{"compound": "Na2LiAlH6", "space_group": "Fm-3m", "system": "Pb substituting for Li, 1 in 4", "method": "PBEsol", "remark": "doubtful", "net spin moment of the cell [μB]": 0.405, "largest spin moment on one atom [μB]": 0.037}
{"compound": "NbO8Ti2W", "space_group": "Immm", "system": "(0 0 1) surface plane, 10.2 Å thick film", "method": "r2SCAN", "mean distance to the nearest neighbour [Å]": 1.920, "distance between the film's outermost nuclei [Å]": 9.438, "shortest distance between two atoms [Å]": 1.834}
{"compound": "rocksalt indium(III) nitride", "method": "LDA", "remark": "doubtful", "density of states within about 0.2 eV of the Fermi level [states/eV per atom]": 0.040}
{"compound": "CdCl8Li6", "space_group": "Fm-3m", "method": "r2SCAN", "remark": "doubtful: it includes the strain energy of another functional's geometry", "formation energy [eV per atom]": -1.92}
{"compound": "δ′-dititanium nitride", "method": "PBEsol", "lattice constant a [Å]": 4.108, "lattice constant c [Å]": 8.774, "observed": "a = 4.149, c = 8.786 Å (δ)"}
{"compound": "Sb2Se2Te", "space_group": "R-3m", "system": "2D slab, 3-layer-thick film", "method": "PBE+D3", "calculated smallest direct gap [eV]": 0.342}
{"compound": "ordered In2Te2.5S0.5", "space_group": "Cm", "method": "PBEsol", "mean distance from S to its 2 nearest neighbours [Å]": 2.427, "mean distance from Te to its 2 nearest neighbours [Å]": 2.809}
{"compound": "Cd2HgF6", "space_group": "Immm", "method": "PBEsol", "formation energy [eV per atom]": -1.91}
{"compound": "GePb3C3Sn", "space_group": "P3m1", "system": "(11-20) surface, 3.9 Å film", "method": "r2SCAN+rVV10", "remark": "doubtful: it includes the strain energy of another functional's geometry", "surface energy [J/m²]": 0.87}
{"compound": "NbO4V", "space_group": "Pmma", "method": "MACE-MPA-0 (machine-learned potential)", "volume [Å³ per atom]": 18.9}
{"compound": "ordered Hf0.5Zr0.5Cl4", "space_group": "P2", "method": "revPBE", "remark": "doubtful: it includes the strain energy of another functional's geometry", "energy of mixing from HfCl4 and ZrCl4 in the P2/c structure [meV/atom]": -0.157}
{"compound": "AgInSe4Zn2", "space_group": "P1", "system": "Sn dopant on an In site, 1-in-4 replacement", "method": "LDA", "remark": "doubtful", "net spin moment of the cell [μB]": 0.450, "largest spin moment on one atom [μB]": 0.096}
{"compound": "GaHSiSr", "space_group": "P3m1", "system": "(11-20) surface plane, 8.4 Å thick film", "method": "PBEsol", "ionization energy [eV]": 3.92}
{"compound": "NiSiTi", "space_group": "P4/nmm", "method": "LDA", "density of states within about 0.2 eV of the Fermi level [states/eV per atom]": 0.545}
{"compound": "InN3Sc2", "space_group": "I4/mmm", "system": "(1 1 0) surface plane, 4.6 Å thick film", "method": "LDA", "calculated band gap [eV]": 0.84}
{"compound": "γ-tin(II) fluoride", "space_group": "P4_12_12", "system": "(0 0 1) surface plane, 10.2 Å thick film", "method": "PBEsol", "ionization energy [eV]": 5.45}